amorphous InGaZnO4, H atom (neighbours Ga at 1.65 Å (which has 4 O), In at 2.09 Å (5 O); nearest O at 2.52 and 2.52 Å) at an O vacancy holding one H (charge -1; as H on metal; the missing O was bonded to 3 In and 1 Ga; nearest metals Ga at 2.0 Å, Ga at 2.2 Å, In at 2.3 Å, In at 2.3 Å and In at 2.9 Å); r²SCAN (remark: such values missed their lab check, which had only other elements; a learned potential made the glass; metals trap two of the electrons, and in HSE06 such forms are almost never as stable as charge +1; includes a lasting rearrangement of the glass); nuclear quadrupole coupling constant C_Q of ²H: 0.072 MHz; asymmetry parameter of the nuclear quadrupole interaction: 0.09